- Zr₄SiC₃ (P6₃/mmc): DFT (r2SCAN) phonon-limited resistivity at 300 K 30 μΩ cm
- Sc5GeSe5 (C2/m): DFT (r2SCAN) phonon-limited resistivity at 300 K 28 μΩ cm
- LiMg₃Pb₂ (Pn3̄m): DFT (r2SCAN) phonon-limited resistivity at 300 K 36 μΩ cm
- Y₅Sn₄ (Cmce): DFT (r2SCAN) phonon-limited resistivity at 300 K 60 μΩ cm